We ran r²SCAN + SOC on free holes in hambergite (Be2BO4H) and found that its thermoelectric power at 600 K and a carrier density of 1e+18 cm⁻³ is 724 uV/K, its thermoelectric power at 600 K and a carrier density of 1e+19 cm⁻³ is 526 uV/K, its thermoelectric power at 600 K and a carrier density of 1e+20 cm⁻³ is 328 uV/K and its thermoelectric power at 600 K and a carrier density of 1e+21 cm⁻³ is 141 uV/K. We ran r²SCAN+rVV10 and r²SCAN on tetragonal BiSr4NTe (I4mm) and found that its phonon frequency ω of the mode with the highest Raman intensity is 317 cm-1, its percentage contribution of the strongest mode to the total integrated Raman intensity is 36, its Raman scattering efficiency S of the strongest mode is 1000 ×10⁻⁹ per cm per sr, its combined scattering efficiency of all Raman-active modes is 2900 ×10⁻⁹ per cm per sr and its isotropic average of the electronic dielectric tensor is 7.22. When LuNiSi2 (Cmcm) is calculated with r2SCAN, the resistivity ρa at room temperature is 15 micro-ohm cm, the ρb(300 K) is 30 micro-ohm cm and the c-axis resistivity at room temperature is 14 micro-ohm cm. We ran r²SCAN+rVV10 on trigonal Au2SrTe2 (P-3m1) and found that its root-mean-square displacement of Sr along one axis at 0 K is 0.046 angstrom, its root-mean-square displacement of Au along one axis at 0 K is 0.043 angstrom and its root-mean-square displacement of Te along one axis at 0 K is 0.043 angstrom. When monoclinic CuZnO3H3Cl (P2_1/m) is calculated with r²SCAN+rVV10, the distance between the nearest oxygen and hydrogen atoms is 0.97 angstrom, the distance between the nearest copper and oxygen atoms is 1.94 angstrom, the distance between the nearest zinc and oxygen atoms is 2.07 angstrom and the distance between the nearest hydrogen and chlorine atoms is 2.31 angstrom. We ran HSE06 + SOC on low-temperature monoclinic BaBiO3 (P21/c) and found that its thermopower S (undoped, best-conducting direction, 600 K) is -182 uV/K, its thermopower S (undoped, best-conducting direction, 900 K) is -128 uV/K, its thermopower S at 600 K (undoped, direction of second-highest electrical conductivity) is -7 uV/K, its thermopower S at 900 K (undoped, direction of second-highest electrical conductivity) is -30 uV/K, its intrinsic thermopower along the third most conductive direction at 600 K is -312 uV/K and its intrinsic thermopower along the third most conductive direction at 900 K is -190 uV/K. When rhombohedral Fe3B7O13Cl (R3c) (300 K) is calculated with r²SCAN+U, the median free path ℓ of the phonons that carry heat is 110 nm, the median group velocity of heat-carrying phonons is 4.4 km/s and the median heat-carrier lifetime is 21 ps. When trigonal Zn2CaP2 (P-3m1) is calculated with HSE06 + SOC, the undoped Seebeck coefficient at 900 K in the density-of-states scattering model is 166 uV/K. When tetragonal NbO5P is calculated with r2SCAN, the fixed-lattice dE_CBM/dT at room temperature is -0.27 meV/K, the CBM ZPR (fixed lattice) is -346 meV and the fixed-lattice ΔE_CBM(300 K) is -388 meV. When orthorhombic CoK2S2 (Ibam) is calculated with r²SCAN+rVV10, the root-mean-square displacement of K along one axis at 0 K is 0.064 angstrom, the root-mean-square displacement of Co along one axis at 0 K is 0.049 angstrom and the root-mean-square displacement of S along one axis at 0 K is 0.059 angstrom. Measurements on TiAl3 (I4/mmm) find a thermal conductivity of 33.5 W/(m K). When D022 TiAl3 (I4/mmm) (at 300 K) is calculated with r2SCAN (remark: metallic, and in good metals electrons carry most of the heat; the lattice part leaves out scattering by electrons, so may be too high), the κe (Wiedemann–Franz, 300 K) is 77 W m-1 K-1, the lattice thermal conductivity along the a axis is 49 W m-1 K-1, the lattice contribution to the b-axis thermal conductivity is 49 W m-1 K-1 and the κL,c is 21 W m-1 K-1. When monoclinic ZrAsO4 (Cm) (300 K) is calculated with r2SCAN, the ω at 50% κph accumulation (100 nm grains) is 71 cm-1 and the ω at 90% κph accumulation (100 nm grains) is 207 cm-1.